Calculated properties

* monoclinic Hf2Zr2GeSi (C2): HSE06 atomic volume 19.3 Å³/atom
* tetragonal WTi2Pt (P4/mmm): PBEsol atomic volume 15.2 Å³/atom
* tetragonal Ca3MgCdAl (I4/mmm): PET-MAD-S 1.6 (machine-learned potential) atomic volume 28.0 Å³/atom
* rhombohedral InHCl2 (R-3m): BEEF-vdW atomic volume 34.8 Å³/atom
* tetragonal YCr2GeSi (I4mm): PBEsol (remark: not the ground state) atomic volume 15.7 Å³/atom
* tetragonal Ba2BeN2 (I4/mmm), +1.5% strain applied along the [100] axis: MACE-MPA-0 (machine-learned potential) atomic volume 20.7 Å³/atom
* monoclinic Ga2SbAs (Cm): r²SCAN+D3(BJ)-ATM atomic volume 25.4 Å³/atom
* orthorhombic In3AlAs4 (Pmm2): r2SCAN atomic volume 26.9 Å³/atom
* orthorhombic Cu2S3 (Fdd2): PBEsol atomic volume 17.4 Å³/atom
* triclinic CdZnSi2SbP3 (P1), at 8 GPa: HSE06 atomic volume 20.2 Å³/atom
* tetragonal Zn3Ir (I4/mmm): TM atomic volume 13.4 Å³/atom
* Ca2PdPt3 (R-3m): PET-OMat-S (machine-learned potential) atomic volume 19.1 Å³/atom
* FrK4Br5 (Immm), +2.4% uniaxial strain along [010]: PET-MAD-S 1.6+D3(BJ) (machine-learned potential) atomic volume 39.4 Å³/atom
* monoclinic Sr2LaTaO6 (C2/m): optB88-vdW atomic volume 15.4 Å³/atom
* cubic RuPtGa2 (Fm-3m): TM atomic volume 13.9 Å³/atom
* hexagonal Ti3ZnO (P63/mmc): r2SCAN atomic volume 13.6 Å³/atom